We ran rev-vdW-DF2 on the reaction Ir(MeCp)* + O* → Ir* + cyclo[C(CH3)CH(O)CHCHCH]* on Ir(100) (remark: this method missed its lab check; the saddle is only one stage's, and another may be higher; DFT didn't follow the whole path) and found that its activation barrier from reactants adsorbed at infinite separation is 2.49 eV.